Computed values

W2MoS3Se3 [Cm], under biaxial strain of -0.75% in the (001) plane / optB86b-vdW / calculated direct gap Eg,dir 1.445 eV